* amorphous SiO2 with 4.1 OH/nm², band of the O-H stretch of weakly hydrogen-bonded OH bonded to Si (2 modes per cell) at the reacting site before the step O-H* + O-MoOCl3* → (O)2MoOCl2* + HCl (earlier: MoOCl4 binds at O-H and loses Cl as HCl), 1.5 nm² surface cell: PBEsol (remark: one small patch, and a learned potential made the glass) mean bond length ⟨r⟩ of the stretching bonds 0.979 Å